Computed values

intermetallic Sr2PdCu3Ga4 (P-4m2, no. 115); r2SCAN meta-GGA; Re ε_r at 633 nm wavelength -17; imaginary part of the relative permittivity at 633 nm 12
intermetallic La2Y2Pt3 (I2_13, no. 199); r2SCAN meta-GGA; Re ε_r at 633 nm wavelength -10; imaginary part of the relative permittivity at 633 nm 17
B2 RuYb; r2SCAN meta-GGA; Re ε_r at 633 nm wavelength -7.2; imaginary part of the relative permittivity at 633 nm 12
intermetallic TaNi4Cu (F-43m, no. 216); r2SCAN meta-GGA; Re ε_r at 633 nm wavelength -9.8; imaginary part of the relative permittivity at 633 nm 22
intermetallic BaMg9Zn3 (C2/m, no. 12); r2SCAN meta-GGA; Re ε_r at 633 nm wavelength -24; imaginary part of the relative permittivity at 633 nm 19
strontium zinc tin silicide Sr2Zn4SnSi3 (P-4m2, no. 115); r2SCAN meta-GGA; Re ε_r at 633 nm wavelength 14; imaginary part of the relative permittivity at 633 nm 18
strontium lanthanum gallium oxide Sr2LaGaO (P4/mmm, no. 123); r2SCAN+rVV10; Re ε_r at 633 nm wavelength -0.12; imaginary part of the relative permittivity at 633 nm 16
intermetallic TaW2 (C2/m, no. 12); r2SCAN meta-GGA; Re ε_r at 633 nm wavelength -1.8; imaginary part of the relative permittivity at 633 nm 23
intermetallic Au12In3Ga (P4/mmm, no. 123); r2SCAN meta-GGA; Re ε_r at 633 nm wavelength -15; imaginary part of the relative permittivity at 633 nm 12
intermetallic ZrSn (Pnma, no. 62); r2SCAN meta-GGA; Re ε_r at 633 nm wavelength 3.7; imaginary part of the relative permittivity at 633 nm 17
MoSi2-type AlAu2; r2SCAN meta-GGA; Re ε_r at 633 nm wavelength -7.3; imaginary part of the relative permittivity at 633 nm 20
hafnium iron silicide Hf2Fe3Si (P6_3/mmc, no. 194); r2SCAN meta-GGA; Re ε_r at 633 nm wavelength 0.98; imaginary part of the relative permittivity at 633 nm 25
intermetallic ScCu2AgGa2 (P-3m1, no. 164); r2SCAN meta-GGA; Re ε_r at 633 nm wavelength -9.4; imaginary part of the relative permittivity at 633 nm 11
strontium tin phosphide SrSn2P2 (P-3m1, no. 164); r2SCAN+rVV10; Re ε_r at 633 nm wavelength 16; imaginary part of the relative permittivity at 633 nm 5.4
intermetallic Ba2NiPd3Sn4 (P-4m2, no. 115); r2SCAN meta-GGA; Re ε_r at 633 nm wavelength -6.9; imaginary part of the relative permittivity at 633 nm 11
intermetallic Hf2CuGa3 (Cm, no. 8); r2SCAN meta-GGA; Re ε_r at 633 nm wavelength 5.4; imaginary part of the relative permittivity at 633 nm 18
intermetallic ErNi2Al3 (P6/mmm, no. 191); r2SCAN meta-GGA; Re ε_r at 633 nm wavelength -0.33; imaginary part of the relative permittivity at 633 nm 12
intermetallic ErPdAl (Pnma, no. 62); r2SCAN meta-GGA; Re ε_r at 633 nm wavelength -3.9; imaginary part of the relative permittivity at 633 nm 18
intermetallic Mn2RuAl (F-43m, no. 216); r2SCAN meta-GGA; Re ε_r at 633 nm wavelength 8.2; imaginary part of the relative permittivity at 633 nm 26
intermetallic La2RuCu (Amm2, no. 38); r2SCAN meta-GGA; Re ε_r at 633 nm wavelength -4.0; imaginary part of the relative permittivity at 633 nm 27
strontium nickel platinum germanide SrNiPtGe2 (I-4m2, no. 119); r2SCAN meta-GGA; Re ε_r at 633 nm wavelength -0.06; imaginary part of the relative permittivity at 633 nm 8.6
manganese tin carbide Mn3SnC (Pm-3m, no. 221); r2SCAN meta-GGA; Re ε_r at 633 nm wavelength 3.9; imaginary part of the relative permittivity at 633 nm 18
intermetallic MgCuAl (Cmcm, no. 63); r2SCAN meta-GGA; Re ε_r at 633 nm wavelength -11; imaginary part of the relative permittivity at 633 nm 29
intermetallic Li2MgHg4Cd (R-3m, no. 166); r2SCAN meta-GGA; Re ε_r at 633 nm wavelength -20; imaginary part of the relative permittivity at 633 nm 13